DFT results

r2SCAN on HSE06 geometries gives a defect pair of a F substitutional on O and a C substitutional on O (F_O–C_O) in alpha-aluminium oxide [No. 167] (charge +1, spin 1, about C1 symmetry, nucleus: C with 4 Al at 1.93 to 2.10 Å, part of the defect and with the most spin) (remark: the ground state is unsure; in a test radical the isotropic part was over 25% off the all-electron value) an isotropic ¹³C hyperfine coupling constant of 73.1 MHz and an axial component b of the carbon-13 hyperfine tensor (A∥ = a + 2b) of -34.8 MHz.